Computed values

At the r2SCAN meta-GGA level, interstitial I in titanium carbide (Fm-3m) (I on the C site with the host atom pushed off it, p(I2) = 1 bar, assuming no compound formation) (remark: not checked against measurements; the small cell strains the interstitial, raising its energy) shows a log₁₀ ceq (dissolved I atoms per host atom, T = 100 °C) of -136.6, a log₁₀ ceq (dissolved I atoms per host atom, T = 400 °C) of -77.7 and a log₁₀ ceq (dissolved I atoms per host atom, T = 800 °C) of -50.3.